{"compound": "Fe5Pt4Ni", "space_group": "Pmmm", "system": "+1.2% biaxial strain in the (001) plane", "method": "HSE06", "calculated bandgap [eV]": 0.00}
{"compound": "BaS", "space_group": "Pm-3m", "system": "at p = 3 GPa", "observed": "BaS (rock salt, Fm-3m) at ambient pressure: band gap 3.8 eV (indirect)", "method": "HSE06", "calculated bandgap [eV]": 2.38}
{"compound": "Nb₆FeSb₂", "space_group": "P-62m", "system": "at the lattice parameters of Nb₆FeBi₂", "method": "HSE06", "calculated bandgap [eV]": 0.00}
{"compound": "Ti₅Zn₃", "space_group": "Cmmm", "system": "at the lattice parameters of Ti₅Al₃", "method": "HISS+SOC", "calculated bandgap [eV]": 0.00}
{"compound": "Pb2Sn2MgS5", "space_group": "R3m", "system": "at 2 GPa", "method": "r2SCAN", "calculated bandgap [eV]": 0.00}
{"compound": "CaFeSb₂", "space_group": "P4/nmm", "system": "at p = 3 GPa", "method": "LDA", "calculated bandgap [eV]": 0.00}
{"compound": "Ga2AlB2N5", "space_group": "R3m", "system": "at 3 GPa", "method": "vdW-DF3-opt2", "calculated bandgap [eV]": 2.86}
{"compound": "CaNb₂S₆", "space_group": "C2/m", "method": "HSE06", "calculated bandgap [eV]": 1.71}